Task: estimate the RPBE result for C on S's site next to a vacancy of S in 2H-MoS2 (P63/mmc) (2H polytype, at the measured lattice, charge 0, C3v symmetry, local vibrational mode: the highest of 2, 2-fold degenerate).
Answer: ω<sub>harm</sub> 720 1/cm

Task: estimate the rev-vdW-DF2 result for the band of the rock of CH2 bonded to two C (the highest in wavenumber of 5 such; one mode per cell) at the reacting site after the step O-H* + Ir(EtCp)(cod) → O-Ir(cod)* + EtCpH (cod = 1,5-cyclooctadiene) on low-cristobalite SiO<sub>2</sub>(101) (single-silanol coverage: 4.9 nm⁻²) (cell area 1.6 nm²) (remark: such values missed their lab check in r2SCAN+rVV10; the product may have lower forms).
Answer: harmonic vibrational wavenumber ν̃ 1061 1/cm

Q: What does rev-vdW-DF2 give for the band of the antisymmetric deformation of CH3 bonded to Mo and Si (mixed with the umbrella of CH3 bonded to Mo and Si; the lower in wavenumber of 2 such; 2 modes per cell) at the reacting site before the step F* + SiMe3* → SiMe3F (earlier: SiMe3F dissociates at its bond to F) on clean Mo(110) surface (cell area 1.1 nm²) (remark: such values missed their lab check in r2SCAN+rVV10)?
A: The harmonic band position averaged over modes with intensities as weights is 1271 1/cm.

Q: What does r2SCAN+rVV10 give for a loss peak (mostly the antisymmetric deformation of CH3 bonded to N) in the infrared difference spectrum (after less before, reacting groups only, field normal to the surface, 20 cm-1 line width) of the step NMe2* → NMe* + CH3* (earlier: NMe2 is adsorbed alone) on clean Ru(0001) surface (cell area 1.0 nm²) (remark: such values missed their lab check in r2SCAN+rVV10; the product may have lower forms)?
A: The harmonic vibrational wavenumber ν̃ is 1491 1/cm.

Task: estimate the rev-vdW-DF2 result for the band of the Al-O stretch of OH bonded to Al, Ga and In (mixed with the Ga-O stretch of O bonded to Al, Ga and In; 2 modes per cell) at the reacting site after the step O-H* + O-AlMe2* → (O)2AlMe* + CH4 (earlier: AlMe3 monomer binds at O-H and loses Me as CH4) on a-InGaZnO<sub>4</sub> terminated by OH at an areal density of 6.9 nm⁻² (cell area 1.2 nm²) (remark: such values missed their lab check in r2SCAN+rVV10; one small patch, and a learned potential made the glass; the product may have lower forms).
Answer: harmonic band position averaged over modes with intensities as weights 572 1/cm

Q: What does r2SCAN+rVV10 give for the band of the W-F stretch of F bonded to Hf and W (mixed with the Hf-F stretch of F bonded to Hf and W; skeletal bend at W bonded to five F and two O; one mode per cell) at the reacting site after the step O-H* + WF6 → O-WF5* + HF on OH-covered monoclinic HfO<sub>2</sub>(-111) (2.3 terminal OH nm⁻², 2.3 bridging OH nm⁻²) (cell area 1.3 nm²) (remark: such values missed their lab check in r2SCAN+rVV10; other bonds also changed, which the equation doesn't show; the product may have lower forms)?
A: The harmonic vibrational wavenumber ν̃ is 403 1/cm and the ω<sub>harm</sub> (D in place of H) is 402 1/cm.

Q: What does PBEsol at r2SCAN's lattice give for the In–N complex (In<sub>Sn</sub>–N<sub>O</sub>) in alpha-tin(II) oxide (P4/nmm) (charge -1, Cs symmetry, local vibrational mode: the highest of 2) (remark: its lab check passed, but had no case like this)?
A: The ω<sub>harm</sub> is 560 1/cm.

Q: What does RPBE at r2SCAN's lattice give for C on the Si site neighboring a vanadium atom occupying a Si lattice site in 4H-carborundum (P6<sub>3</sub>mc) (4H polytype, charge -1, C1 symmetry, local vibrational mode: the 2nd highest of 5 found about its light atoms, mostly of atoms other than the defect's C, in a phonon gap) (remark: its lab check passed, but had no case like this; the defect has a further local mode, which wasn't calculated)?
A: The harmonic wavenumber for a supercell of 96 lattice sites with single-k-point sampling is 700 1/cm.

Q: What does HSE06 at r2SCAN's lattice give for the Y–H complex (Y<sub>Al</sub>–H<sub>i</sub>) in 2H-aluminium nitride (charge -1, Cs symmetry, local vibrational mode: the 2nd highest of 3)?
A: The ω<sub>harm</sub> is 1513 1/cm.

Task: estimate the r2SCAN+rVV10 result for the band of the Mo-O stretch of O bonded to Mo and Si (mixed with the Si-O stretch of O bonded to Mo and Si; bend of OH bonded to Si; one mode per cell) at the reacting site after the step O-H* + MoO2Cl2 → O-MoO2Cl* + HCl on Si(111), with one OH on each top Si atom (1.2 nm² cell) (remark: an idealized termination; the product may have lower forms).
Answer: harmonic vibrational wavenumber ν̃ 913 1/cm and ω<sub>harm</sub> (D in place of H) 910 1/cm

Q: What does RPBE give for N on Ge's site next to Sn on Ge's site in diamond-cubic Ge (Fd-3m) (at the measured lattice, charge -1, Cs symmetry, local vibrational mode: the highest of 2) (remark: the structure may be metastable in r2SCAN)?
A: The harmonic wavenumber for a supercell of 64 lattice sites with single-k-point sampling is 601 1/cm.

Task: estimate the RPBE at r2SCAN's lattice result for the Mg–Si complex (Mg<sub>Al</sub>–Si<sub>Al</sub>) in θ-aluminium oxide (charge 0, C1 symmetry, local vibrational mode: the only one, mainly a stretch of O-Si) (remark: its lab check passed, but had no case like this; may lie within the host's longitudinal optical band).
Answer: ω<sub>harm</sub> 982 1/cm